Q: What does MACE-MPA-0 (machine-learned potential) give for PbZn3Te4 (space group P-43m)?
A: The volume is 34.5 Å³/atom.

Task: estimate the r2SCAN+D3(BJ) result for AlN4Y3 (space group R3m).
Answer: formation energy -1.51 eV/atom

Q: What does r2SCAN+D4 give for InSiS3 (space group P-31m) (+0.5% biaxial strain in the (0001) plane)?
A: The energy relative to the unstrained cell is 0.557 meV/atom and the mean in-plane stress, positive in tension is 0.805 GPa.

Task: estimate the GGA-PBEsol result for AuHfMnRh (space group F-43m).
Answer: lowest optical phonon at the zone centre (negative if imaginary) 86.93 cm⁻¹

Task: estimate the GGA-PBEsol result for AgAuCaGe2 (space group I-4m2) (on the lattice of CaAuCuGe2) (remark: without LO-TO splitting).
Answer: highest zone-center phonon 302 cm-1

Task: estimate the r²SCAN result for BCu3Mg (space group P6_3/mmc).
Answer: density of states within about 0.2 eV of the Fermi level 0.192 states/eV per atom

Q: What does r²SCAN give for PtCdAgZn (space group P4mm)?
A: The resistivity at 300 K is 8.0 μΩ cm.

Task: estimate the LC-ωPBE result for YScGa2N4 (space group P4mm).
Answer: lowest optical phonon at the zone centre (negative if imaginary) -272.7 cm⁻¹

Task: estimate the DD-r2SCANH result for Ca2O8Sn3 (space group C2/m) (+2% uniaxial strain along [010], other dimensions held).
Answer: computed band gap 5.58 eV

Task: estimate the HSE result for Bi2O2S (space group P-3m1) (+2% biaxial strain in the (0001) plane) (remark: without LO-TO splitting).
Answer: highest zone-center phonon 400 cm-1

Q: What does SevenNet-0 (machine-learned potential) give for FeRe2Sn3 (space group Cmmm)?
A: The lowest optical phonon at the zone centre (negative if imaginary) is -49.45 cm⁻¹.

Q: What does r²SCAN give for PtPd3 (space group Cmmm)?
A: The resistivity at 300 K is 11.0 μΩ cm.